Calculated properties

Within GW (G₀W₀@PBEsol), cubic TaC is found to have a density of states within about 0.2 eV of the Fermi energy of 0.292 states/eV per atom and a Fermi-surface average of v_F of 10.36 10⁵ m/s. Within DFT (PBEsol), hexagonal Ag1 Al2 Au1 O4 (space group P-6m2, hexagonal) is found to have an elastic stiffness c13 of 90.11 GPa, an elastic stiffness c33 of 502.7 GPa, an elastic stiffness c44 of 25.22 GPa and a Poisson's ratio (Voigt–Reuss–Hill average) of 0.333.